First-principles data

- HfO2 in Pca2_1, La_Hf–Mg_Hf center, charge 0, spin 1/2, about C1 symmetry, nucleus: Hf with 7 O at 2.05 to 2.22 Å, 2.17 Å from the atom with the most spin: DD-PBE0 on HSE06 geometries (remark: the electron may be partly the host's own; the isotropic part lacks core polarization) ¹⁷⁷Hf isotropic hyperfine parameter a_iso -16.2 MHz, ¹⁷⁷Hf anisotropic hyperfine parameter b (A∥ = a + 2b) 0.53 MHz